1. perovskite SrTiO3, (110) film at +3% biaxial strain, space group Cc, pseudocubic axes a ≤ b: PBEsol on r2SCAN+rVV10 geometries (remark: not checked against measurements) site-averaged aa component of the Sr Born effective charge tensor 2.54 e, mean strontium dynamical effective charge along the b axis 2.54 e, avg. Sr Born effective charge (BEC, cc component) 2.60 e, site-averaged aa component of the Ti Born effective charge tensor 6.61 e, mean titanium dynamical effective charge along the b axis 6.61 e, avg. Ti Born effective charge (BEC, cc component) 5.91 e